As3Ba6N (No. 148) by r²SCAN+rVV10 => m_h (∥ ab) 11 m_e, effective mass of holes in the c direction 18 m_e
HgZrI2 (R3m) by r²SCAN+rVV10 => nearest-neighbour Zr–I distance 2.92 Å, nearest-neighbour Hg–I distance 3.71 Å
Au3La2Rh2 (No. 12) by r2SCAN meta-GGA => Rh–Rh nearest-neighbor distance 2.62 Å, nearest-neighbour La–Rh distance 2.68 Å, nearest-neighbour Rh–Au distance 2.78 Å
Ge3SSe3Y8 (No. 166) by r²SCAN+rVV10 => perceptual lightness L* 67, a* 2, colour coordinate b* 3, CIELAB chroma C* 3
Cu5P (No. 65) by r2SCAN meta-GGA => ε″ (interband, 3 eV) 11, ε″ (interband, 5 eV) 6.8
Ag2NiO2Se2Sr2 (No. 139) by r2SCAN meta-GGA => average Bader volume of Ag 19.0 Å³, average Bader volume of Sr 16.8 Å³, average Bader volume of Ni 10.5 Å³, average Bader volume of O 13.1 Å³, average Bader volume of Se 27.4 Å³
Cu6ScZr (No. 25) by r2SCAN meta-GGA => 3d-projected electron count per Sc site in the occupied bands 2.0, E_F-referenced center of mass of the occupied Sc 3d partial DOS -2.39 eV, 4d-projected electron count per Zr site in the occupied bands 3.4, E_F-referenced center of mass of the occupied Zr 4d partial DOS -2.55 eV, 3d-projected electron count per Cu site in the occupied bands 9.7, E_F-referenced center of mass of the occupied Cu 3d partial DOS -3.31 eV
BCeCo4 (No. 191) by r2SCAN meta-GGA => 2p-projected electron count per B site in the occupied bands 2.6, E_F-referenced center of mass of the occupied B 2p partial DOS -4.13 eV